Crystal, Symmetry, System, observed, Functional, Remark, Formation energy per atom [eV atom⁻¹]
Ru2Ge, P-62m, -, -, MACE-MPA-0 (machine-learned potential), -, 0.06
MnFe2Si3, Cmmm, -, -, PET-OMat-S (machine-learned potential), -, -0.31
CuInSTe, R3m, -, -, PBEsol, -, -0.28
VHfTaS6, R3, -, -, r2SCAN+D3(BJ), doubtful: it includes the strain energy of another functional's geometry, -1.41
TiNb2Si3Ge3, C2, -, -, HSE06, -, -0.50
Na2FeH4, I4/mmm, -, -, PBEsol, -, -0.12
AgTe2O5, C2/c, -, -, rev-vdW-DF2, -, -0.92
Al2NO, R-3m, -, -, PBEsol, -, -1.25
Al4NAs2Sb, R3m, -, -, r2SCAN, -, -0.38
Ru2Co2Ni, I4mm, -, -, rVV10, doubtful: it includes the strain energy of another functional's geometry, 0.19
Sn3AsO4F3, R3, -, -, SCAN+rVV10, doubtful: it includes the strain energy of another functional's geometry, -1.82
Li2GeCl4, I4/mmm, -, -, r2SCAN+rVV10, -, -1.35
Bi2Se, P-3m1, -, -, OFR2, doubtful: it includes the strain energy of another functional's geometry, -0.22
BaSr2CaTe4, P2/m, -, -, HSE06, doubtful: it includes the strain energy of another functional's geometry, -1.92
Sc2V3Rh, R-3m, -, -, r2SCAN+D3(BJ)-ATM, -, -0.19
Ba2SnAl, R3m, -, -, PET-OMat-S (machine-learned potential), -, -0.36
Sc3In3WO12, R3, -, -, r2SCAN, -, -2.76
Ge2Te2Se, Cmc2_1, -, -, SG4, -, -0.11
Ir3Pb4, R-3m, -, -, optPBE-vdW, -, 0.24
ScInO3, R-3, -, -, PBEsol, -, -2.56
Cu2In3Sn2, C2/m, -, -, HSE06, -, 0.06
Ba2Cu3Se2Te2, I4/mmm, -, -, PET-OMAD-S (machine-learned potential), -, -0.64
Mn5Cu, Cmmm, -, -, r2SCAN, -, 0.00
NbWMn2, P4/mmm, P4/mmm order with 67% unlike pairs, -, r2SCAN, -, 0.15
Pb2UP2O10, C2/m, -, -, HSE06, doubtful: it relaxed to a cell whose proportions differ from the given one's by over 8%, -2.39
CsAgF4, P4/mmm, -, -, r2SCAN, -, -1.90
NbFe4Co, F-43m, -, -, r2SCAN, doubtful, 0.05
Al2Si2O7, P2_1/c, -, Al2Si2O7 (metakaolinite): formation enthalpy = -3341 kJ/mol (298 K), PBEsol, -, -2.96
MgLaYAl, P-43m, -, -, MACE-MPA-0 (machine-learned potential), -, -0.26
UCo4Al, F-43m, -, -, rVV10, -, -0.26
WRu4Ag3, I4/mmm, -, -, optB88-vdW, doubtful: it includes the strain energy of another functional's geometry, 0.51
BaSr3Au4Sn4, C2/m, -, -, PBEsol, -, -0.71